| Formula | Space group | System | Functional | Remark | Result |
|---|---|---|---|---|---|
| Sr3SiO | Pnma | (100) surface, 10.6 Å film | SevenNet-l3i5+D3(BJ) (machine-learned potential) | - | specific surface energy 0.57 J m-2 |
| Ti4Pd4Zn | No. 139 | - | PET-OMat-S (machine-learned potential) | - | bulk modulus B0 134 GPa |
| Ti2Te3 | No. 148 | neutral tellurium on the titanium site (TeTi) (7-fold site), 30-atom cell | DFT (PBEsol) | - | density of states N(E) averaged over approximately EF ± 0.4 eV 0.754 states/eV per atom |
| Ti3Ru2Au | No. 123 | - | DFT (PBEsol) | - | density of states N(E) averaged over approximately EF ± 0.4 eV 0.748 states/eV per atom |
| Co4InSe8 | I-4m2 | S substituting for Se (3-fold site), 1 in 16 | hybrid DFT (HSE06) | - | density of states N(E) averaged over approximately EF ± 0.4 eV 0.324 states/eV per atom |
| Ti3TaW4 | No. 35 | - | hybrid DFT (HSE06) | - | density of states N(E) averaged over approximately EF ± 0.2 eV 0.891 states/eV per atom |
| CuBSe2 | No. 12 | substitutional bismuth on the selenium site (BiSe) (4-fold site), 1 in 16 | OFR2 | doubtful: it includes the strain energy of another functional's geometry | energy of substitution 1.87 eV |
| HfW3Pd4Si4 | No. 6 | - | SevenNet-0 (machine-learned potential) | - | atomic volume 14.9 Å³/atom |
| Ba2NF | R-3m | - | r2SCAN+D3(BJ) | - | ΔEf -2.02 eV per atom |
| InSe2 | No. 12 | sheet, 1 layer | HSE06+BSE | - | ground-state direct-exciton binding energy 0.463 eV; lowest bright exciton energy 1.518 eV |
| Sc4FeCo3 | Fmmm | - | GAM | - | calculated VBM–CBM gap 0.00 eV |
| ordered PtS0.5SeTe0.5 | No. 4 | substitutional phosphorus on the selenium site (PSe) (next to 2 Pt and 1 Te), 12.5% P | rVV10 | doubtful | total spin magnetic moment of the cell 0.000 μ_B; largest atomic spin magnetic moment 0.000 μ_B |
| In2S | R-3m | - | vdW-DF3-opt1 | - | density of states N(E) averaged over approximately EF ± 0.4 eV 0.331 states/eV per atom |
| TiTa2W8 | - | (001) film, about 14 Å thick (on the ordered crystal's own axes) | DFT (PBEsol) | - | electron work function 4.06 eV |
| PtAl | - | (110) film, about 9 Å thick, with Si for the outermost Al | DFT-LDA | - | electron work function 5.16 eV |
| NbW3Mo2C3 | P3m1 | neutral Mo vacancy (site 1 of 2), 36-atom cell, from the pure elements | DFT (r2SCAN) | - | E_f 3.71 eV |
| EuHg | No. 221 | - | HISS | - | net magnetization 3.56 μB/atom |
| Ta2Nb | No. 139 | neutral interstitial oxygen atom (O_{i}), 27-atom cell | DFT (r2SCAN) | - | greatest distance moved by any host atom 0.371 Å |
| MnFeNi2(11-20) surface | No. 160 | 3.7 Å film | DFT (r2SCAN) | - | net magnetization 2.14 μB/atom |
| scheelite-type potassium perruthenate(001) surface | - | 12.6 Å film | DFT (r2SCAN) | - | density of states N(E) averaged over approximately EF ± 0.2 eV 0.439 states/eV per atom; spin polarization P close to the Fermi level 99.65 %; largest atomic spin magnetic moment 0.456 μ_B |
| Sc3Cu | Immm | (010) surface, 4.8 Å film | DFT-LDA | - | calculated VBM–CBM gap 0.00 eV |
| famatinite Cu3SbS4 | - | substitutional nitrogen on the sulfur site (NS), 6.25% N | DFT (PBEsol) | - | density of states N(E) averaged over approximately EF ± 0.4 eV 0.361 states/eV per atom |
| TiSiC2 | No. 115 | neutral interstitial lithium atom (Li_{i}), 32-atom cell | rev-vdW-DF2 | - | calculated largest energy gap near the Fermi level 0.555 eV; calculated electronic gap between occupied and empty levels 0.000 eV |
| Pt2AgZn2 | - | (100) film, about 7 Å thick (on the ordered crystal's own axes), with Ni for the outermost Pt | DFT (r2SCAN) | - | density of states N(E) averaged over approximately EF ± 0.2 eV 0.406 states/eV per atom |